First-principles data

tetragonal Ni4CoFe5 (P4/mmm) was studied in PBEsol, where its transverse sound velocity v_t of the polycrystalline aggregate equals 3.300 km s⁻¹ and its θ_D from the mean sound velocity equals 497.0 K.
orthorhombic Zn2SiGeAs4 (Ama2) was studied in SevenNet-l3i5 (machine-learned potential), where its transverse sound velocity v_t of the polycrystalline aggregate equals 2.056 km s⁻¹ and its θ_D from the mean sound velocity equals 241.5 K.
orthorhombic HgCu2SiS2Se2 (Fmm2) was studied in PBEsol, where its transverse sound velocity v_t of the polycrystalline aggregate equals 2.137 km s⁻¹ and its θ_D from the mean sound velocity equals 261.7 K.
orthorhombic BiIn6Ni4Sb (Amm2) was studied in SevenNet-0 (machine-learned potential), where its transverse sound velocity v_t of the polycrystalline aggregate equals 1.047 km s⁻¹ and its θ_D from the mean sound velocity equals 131.7 K.
triclinic Ga5AlV4 (P1) was studied in PET-MAD-S 1.6 (machine-learned potential), where its transverse sound velocity v_t of the polycrystalline aggregate equals 3.166 km s⁻¹ and its θ_D from the mean sound velocity equals 432.5 K.
Within r2SCAN, tetragonal PdFe2B2 (P4/mbm) is found to have a transverse sound velocity v_t of the polycrystalline aggregate of 3.524 km s⁻¹ and a θ_D from the mean sound velocity of 548.7 K.
monoclinic Mg2Ge2SbAs2P (C2) was studied in PET-OMAD-S (machine-learned potential), where its transverse sound velocity v_t of the polycrystalline aggregate equals 2.322 km s⁻¹ and its θ_D from the mean sound velocity equals 263.6 K.
cubic GaZnAg2Zr12 (Fm-3) was studied in PET-MAD-S 1.6 (machine-learned potential), where its transverse sound velocity v_t of the polycrystalline aggregate equals 2.261 km s⁻¹ and its θ_D from the mean sound velocity equals 273.2 K.
Within PET-OMAD-S (machine-learned potential), orthorhombic Hf3Y3La (Amm2) is found to have a transverse sound velocity v_t of the polycrystalline aggregate of 1.553 km s⁻¹ and a θ_D from the mean sound velocity of 173.0 K.
monoclinic Mg4Te3S (Cm) was studied in r2SCAN, where its transverse sound velocity v_t of the polycrystalline aggregate equals 2.058 km s⁻¹ and its θ_D from the mean sound velocity equals 220.0 K.
FeCoPd2Ni5 (Cm) was studied in PET-OMat-S (machine-learned potential), where its transverse sound velocity v_t of the polycrystalline aggregate equals 2.855 km s⁻¹ and its θ_D from the mean sound velocity equals 415.0 K.
Within r2SCAN, In4TeS3 (Pm) is found to have a transverse sound velocity v_t of the polycrystalline aggregate of 1.812 km s⁻¹ and a θ_D from the mean sound velocity of 197.8 K.
orthorhombic Sc8C4Sb2AsP (Imm2) was studied in PET-OMat-S (machine-learned potential), where its transverse sound velocity v_t of the polycrystalline aggregate equals 3.597 km s⁻¹ and its θ_D from the mean sound velocity equals 461.5 K.
orthorhombic ZrSr5BaO8 (Immm) was studied in rigid-ion Morse (force field), where its transverse sound velocity v_t of the polycrystalline aggregate equals 2.815 km s⁻¹ and its θ_D from the mean sound velocity equals 353.8 K.
tetragonal Cd4BeSe4S (I-4) was studied in PBEsol, where its transverse sound velocity v_t of the polycrystalline aggregate equals 1.953 km s⁻¹ and its θ_D from the mean sound velocity equals 223.9 K.
Within PET-OMat-S (machine-learned potential), FeCo2PdB4 (P-1) is found to have a transverse sound velocity v_t of the polycrystalline aggregate of 3.672 km s⁻¹ and a θ_D from the mean sound velocity of 600.4 K.
Within r2SCAN, triclinic SnCd2GeP3As (P1) is found to have a transverse sound velocity v_t of the polycrystalline aggregate of 2.600 km s⁻¹ and a θ_D from the mean sound velocity of 296.6 K.
Within BEEF-vdW, triclinic PbSnCd2PAs3 (P1) is found to have a transverse sound velocity v_t of the polycrystalline aggregate of 1.897 km s⁻¹ and a θ_D from the mean sound velocity of 202.8 K.
tetragonal Al4InPSb4 (I-4) was studied in PBEsol, where its transverse sound velocity v_t of the polycrystalline aggregate equals 2.598 km s⁻¹ and its θ_D from the mean sound velocity equals 283.4 K.
Within PET-MAD-S 1.6 (machine-learned potential), triclinic In6CPN (P-1) is found to have a transverse sound velocity v_t of the polycrystalline aggregate of 1.702 km s⁻¹ and a θ_D from the mean sound velocity of 209.2 K.
Within r2SCAN, orthorhombic Al5AsTe4 (Immm) is found to have a transverse sound velocity v_t of the polycrystalline aggregate of 2.564 km s⁻¹ and a θ_D from the mean sound velocity of 296.5 K.
Within MACE-MPA-0 (machine-learned potential), orthorhombic Pd3AgCa3Sr (Pmm2) is found to have a transverse sound velocity v_t of the polycrystalline aggregate of 1.827 km s⁻¹ and a θ_D from the mean sound velocity of 211.7 K.
Within PET-MAD-S 1.6 (machine-learned potential), triclinic Al2AgCuS3Te (P1) is found to have a transverse sound velocity v_t of the polycrystalline aggregate of 2.412 km s⁻¹ and a θ_D from the mean sound velocity of 288.2 K.
Within PET-OMat-S (machine-learned potential), cubic Rh4Ru4Mn4Si3Ge (P-43m) is found to have a transverse sound velocity v_t of the polycrystalline aggregate of 3.197 km s⁻¹ and a θ_D from the mean sound velocity of 449.1 K.